{"formula": "SiFBr⁻(g) → SiF⁻(g) + Br(g)", "xc": "ωB97M-V//ωB97X-D3(BJ)", "remark": "not checked against measurements", "ΔE of dissociation at 0 K [eV]": 4.02}